Simulation summary

Crystal & Space group & System & Functional & Remark & Result & experiment \\
\hline
ZnSiTe$_{3}$ & R3m & freestanding sheet, 1 layer & WC & doubtful & work function 4.69 eV & - \\
MgPbO$_{2}$ & P4/nmm & neutral lead on the magnesium site, 32-atom cell, from the pure elements & revPBE & doubtful: it includes the strain energy of another functional's geometry & formation energy 4.74 eV & - \\
CdO & Fm-3m & (110) surface, 9.9 Å film & DFT (r2SCAN) & doubtful & work function 5.00 eV & - \\
silver aluminium oxide & P6$_{3}$/mmc & (11$\bar{2}$0) slab, 4.3 Å film & DFT-PBEsol & - & surface energy 1.46 J/m² & - \\
K$_{2}$Sb$_{4}$S$_{7}$ & C2/c & - & HSE06@PBE & - & theoretical widest gap near the Fermi level 2.196 eV; theoretical gap between filled and empty levels 2.196 eV & - \\
YGa$_{2}$AlN$_{4}$ & Cmm2 & - & DFT-PBE & - & density 4.998 g/cm³; mean distance to the nearest neighbour 1.976 Å; lattice constant a 6.753 Å; lattice constant b 13.26 Å; lattice constant c 4.621 Å; mean distance from Y to its 4 nearest neighbours 2.214 Å & - \\
CdHgTe$_{2}$ & R3m & (11$\bar{2}$0) slab, 7.1 Å film & DFT (LDA) & - & theoretical band gap 1.32 eV & - \\
SnSi$_{4}$C$_{5}$ & P3m1 & substitutional germanium impurity at the tin site, 1 in 4 & SevenNet-l3i5 (machine-learned potential) & - & substitution energy -1.70 eV & - \\
CoNi & P4/mmm & (110) slab, 6.9 Å film & DFT (LDA) & doubtful: it includes the strain energy of another functional's geometry & surface energy 3.03 J/m² & - \\
ZnSiS3 & Cc & (010) surface, 16.7 Å film & DFT-PBE & doubtful: it includes the strain energy of another functional's geometry & surface energy 0.40 J/m² & - \\
beta-trisilicon tetranitride & - & (0001) slab, 7.3 Å film & DFT-PBE & - & surface energy 2.69 J/m² & Si3N4 (phase not stated): mean surface energy 1.8 J/m² (clean powder) \\
rutile SnO2 & P42/mnm & - & DFT-PBE & - & lattice constant a 4.828 Å; lattice constant c 3.238 Å & a = 4.72, c = 3.16 Å (rutile type) \\